Simulation summary

compound; symmetry; method; result
BaAu2GeSe4; I222; r2SCAN+rVV10; "barium phonon band centre 67 cm-1; gold phonon band centre 73 cm-1; germanium phonon band centre 199 cm-1; selenium phonon band centre 147 cm-1"
ZnScAlS4; Imma; DFT (r2SCAN); "zinc phonon band centre 141 cm-1; scandium phonon band centre 222 cm-1; aluminum phonon band centre 256 cm-1; sulfur phonon band centre 259 cm-1"
Fr2Ti2O5; C2/m; r2SCAN+U; "francium phonon band centre 56 cm-1; titanium phonon band centre 351 cm-1; oxygen phonon band centre 395 cm-1"
YBi2O4Br; P4/mmm; DFT (r2SCAN); "yttrium phonon band centre 176 cm-1; bismuth phonon band centre 113 cm-1; oxygen phonon band centre 390 cm-1; bromine phonon band centre 84 cm-1"
zincblende indium monoantimonide; -; r2SCAN+rVV10; "indium phonon band centre 114 cm-1; antimony phonon band centre 122 cm-1"
Cs2AgVS4; Fddd; r2SCAN+rVV10; "cesium phonon band centre 56 cm-1; silver phonon band centre 86 cm-1; vanadium phonon band centre 311 cm-1; sulfur phonon band centre 228 cm-1"
MgInCrO4; P4_122; r2SCAN+U; "magnesium phonon band centre 329 cm-1; indium phonon band centre 181 cm-1; chromium phonon band centre 317 cm-1; oxygen phonon band centre 457 cm-1"
monoclinic potassium tetrafluoroargentate(II); -; DFT (r2SCAN); "potassium phonon band centre 139 cm-1; silver phonon band centre 142 cm-1; fluorine phonon band centre 234 cm-1"